Co4PtNi4 [I4/mmm] / DFT (PBEsol) / D(E) averaged from about 0.2 eV below to about 0.2 eV above E_F 0.954 states/eV per atom / spin polarisation of the electronic states near the Fermi level -62.06 % / modulus of rigidity (Hill average) 114.7 GPa / Hill-averaged Young's modulus 296.9 GPa / C11 427.6 GPa / C12 105.2 GPa